Formula & Symmetry & Functional & Net moment [μB/atom] \\
\hline
monoclinic Ba3SrIr2O9 & C2/c & r²SCAN & 0.00 \\